First-principles data

Within r2SCAN+rVV10, YInSe3 (space group P3m1) is found to have an area-normalized exfoliation energy of 23.5 meV/Å², an exfoliation energy of 70 meV atom⁻¹, an exfoliation energy E_exf referenced to a more stable stacking sequence of 23.9 meV/Å², a vacuum level shift ΔE_vac across the layer of 2.00 eV and a layer thickness between outermost atomic planes of 6.77 Å.
CaC (space group C2/m) was studied in r2SCAN+rVV10, where its area-normalized exfoliation energy equals 70.0 meV/Å², its exfoliation energy equals 235 meV atom⁻¹, its monolayer density of states at the Fermi level equals 0.45 per eV per atom, its Φ_monolayer equals 3.51 eV and its layer thickness between outermost atomic planes equals 2.95 Å.
Sr2SeBr2 (space group R-3m) was studied in r2SCAN+rVV10, where its area-normalized exfoliation energy equals 10.1 meV/Å², its exfoliation energy equals 35 meV atom⁻¹, its exfoliation energy E_exf referenced to a more stable stacking sequence equals 11.0 meV/Å² and its single-layer ionisation potential equals 7.03 eV.
Within r2SCAN+rVV10, NpGeBr6 (space group C2/m) is found to have an area-normalized exfoliation energy of 12.8 meV/Å², an exfoliation energy of 72 meV atom⁻¹ and a single-layer ionisation potential of 6.77 eV.
Within r2SCAN+rVV10, HfSiTe (space group P4/nmm) is found to have an area-normalized exfoliation energy of 27.4 meV/Å², an exfoliation energy of 61 meV atom⁻¹, a monolayer density of states at the Fermi level of 0.22 per eV per atom, a Φ_monolayer of 4.81 eV and a layer thickness between outermost atomic planes of 6.98 Å.
BiSbOS2 (space group P4/nmm) was studied in r2SCAN+rVV10, where its area-normalized exfoliation energy equals 31.1 meV/Å², its exfoliation energy equals 47 meV atom⁻¹, its single-layer ionisation potential equals 4.82 eV and its monolayer electron affinity equals 4.31 eV.
Within r2SCAN+rVV10, MnSnSe4 (space group P2/m) is found to have an area-normalized exfoliation energy of 17.9 meV/Å², an exfoliation energy of 71 meV atom⁻¹, an exfoliation energy E_exf referenced to a more stable stacking sequence of 20.3 meV/Å², a monolayer density of states at the Fermi level of 0.08 per eV per atom and an energy overlap between the valence and conduction bands of a single layer of 0.09 eV.
NpBr2F (space group R3m) was studied in r2SCAN+rVV10, where its area-normalized exfoliation energy equals 12.4 meV/Å², its exfoliation energy equals 46 meV atom⁻¹ and its vacuum level shift ΔE_vac across the layer equals 0.32 eV.
BaCaIrGa (space group R3m) was studied in r2SCAN+rVV10, where its area-normalized exfoliation energy equals 37.2 meV/Å², its exfoliation energy equals 150 meV atom⁻¹, its vacuum level shift ΔE_vac across the layer equals 0.17 eV, its layer thickness between outermost atomic planes equals 3.84 Å and its monolayer strain on release from the crystal equals 1.1 %.
Within r2SCAN+rVV10, LiTcO2F4 (space group P-421m) is found to have an area-normalized exfoliation energy of 18.7 meV/Å², an exfoliation energy of 25 meV atom⁻¹, a single-layer ionisation potential of 9.23 eV and a monolayer electron affinity of 6.27 eV.
NaB(OH)4 (space group P21/c) was studied in r2SCAN+rVV10, where its area-normalized exfoliation energy equals 35.3 meV/Å², its exfoliation energy equals 58 meV atom⁻¹, its single-layer ionisation potential equals 6.34 eV, its monolayer electron affinity equals 0.80 eV and its layer thickness between outermost atomic planes equals 5.17 Å.
Within r2SCAN+rVV10, Bi2Se3 (space group C2/m) is found to have an area-normalized exfoliation energy of 23.5 meV/Å², an exfoliation energy of 96 meV atom⁻¹ and a single-layer ionisation potential of 5.82 eV.